Simulation summary

According to r2SCAN, an O atom (bonded to 1 In, 1 Ga and 1 Zn; 3.72 Å from the defect) at an O vacancy holding two H (charge +2; as one H on metal and a hydroxyl; the missing O was bonded to 1 In, 1 Ga and 2 Zn; nearest metals Ga at 1.9 Å, Zn at 2.1 Å, Zn at 2.5 Å, In at 2.6 Å and Ga at 3.5 Å) in non-crystalline InGaZnO₄ formed by cooling at 3 kelvin per picosecond (remark: not checked against measurements; a learned potential made the glass; includes a lasting rearrangement of the glass; without the cell's charged background, about 0.2 eV higher per unit of positive charge; with the core hole its sign may differ) has an initial-state ΔBE(O 1s) vs. the O mean in the defect-free film of -0.15 eV and a change in the atom's initial-state O 1s binding energy on introducing the defect of 0.11 eV.
At the HSE06 level, the P_Ga defect in zinc-blende GaP in F4̄3m (ground-state structure at each charge state q) (remark: not checked against measurements) shows an algebraically smallest eigenvalue of P_ij, the elastic dipole tensor, in the 0 charge state (positive if the crystal expands) of -4.0 eV, a second-largest principal component of the elastic dipole tensor for charge state 0 (positive if the defect expands the lattice) of -4.0 eV and a largest eigenvalue of the defect force-dipole tensor at charge 0 (positive when the defect expands the lattice) of 5.3 eV.
At the ωB97X-D3(BJ) level, the ligand-exchange pathway from SiH(CH₃)₃ + BH₃ to SiH₂(CH₃)₂ + BH₂CH₃ in the gas phase shows an entropy of activation at 298 K and 1 bar (singlet pathway, from separated reactants) of -148.0 J/(mol K) and a ZPE correction to the singlet barrier height measured from the isolated reactants of 16.5 kJ mol⁻¹.
According to ωB97M-V//ωB97X-D3(BJ), the gas-phase dissociation TaO2⁻ → TaO + O⁻ (remark: not checked against measurements) has an E_diss at 0 K of 7.34 eV.
At the RPBE//rev-vdW-DF2 level, the reaction W(cyclo[CCHCHCHCH])* → W* + cyclo[CCHCHCHCH]* on W(110) (remark: this method puts whole depositions too far uphill) shows a Δ_rE for separately adsorbed species of -0.01 eV.
According to PBEsol + Boltzmann transport with a constant mean free path, Ca2Zn3Sn6 in Cmcm (r2SCAN structure, axes c < a < b) (remark: the same calculation in r2SCAN missed its lab check; the mean Hall coefficient's sign depends on the scattering that is assumed) has a 295 K ordinary Hall coeff. (low field, B along a, − for electrons, + for holes) of 9.14 ×10⁻¹⁰ m³/C, a low-field ordinary Hall constant at 295 K for a field applied along the b direction (positive if hole-like) of -6.74 ×10⁻¹⁰ m³/C, an initial slope dρ_H/dB of the ordinary Hall resistivity at 295 K for B ∥ c (negative if electron-like) of 5.55 ×10⁻¹⁰ m³/C and a directionally averaged low-field Hall coefficient R_0 at T = 295 K of 2.65 ×10⁻¹⁰ m³/C.
At the r2SCAN level, P at the Cu/SiO₂ coincidence phase boundary, (111) plane of Cu against the O-terminated (0001) plane of α-quartz SiO₂ (one solute atom per 0.66 nm², with SiO₂ strained 2.8% and 2.8% to fit a 4:1 surface-cell match at 0° rotation) (remark: this method missed its lab check; an idealized interface, with no sites tried inside the SiO2; the conductor would break within itself first; the bare oxygen-rich face may have a lower form) shows a Rice-Wang change in work of separation per solute atom, solute on the Cu fracture surface (negative if embrittling) of -0.61 eV and a change in the Griffith work of interfacial separation due to the solute (solute on the Cu fracture surface) of -0.15 J m-2.
According to HSE06, the Ir_Hf defect in monoclinic HfO₂ (total spin moment of 0 μB in the +1 charge state and 1 μB in the 0 charge state) (remark: the spin is unsure; a lower electronic state was found; such values missed their lab check) has a relaxation energy in charge state +1, from the equilibrium geometry of charge state 0 of 1.37 eV, a Huang–Rhys factor for lattice relaxation after the charge-state change 0 → +1, evaluated in charge state +1 of 33, an accepting-mode phonon energy ħΩ for charge state +1, along the +1/0 configuration coordinate of 37 meV, a relaxation energy in charge state 0, from the equilibrium geometry of charge state +1 of 1.46 eV, a Huang–Rhys factor for lattice relaxation after the charge-state change +1 → 0, evaluated in charge state 0 of 56 and an accepting-mode phonon energy ħΩ for charge state 0, along the +1/0 configuration coordinate of 22 meV.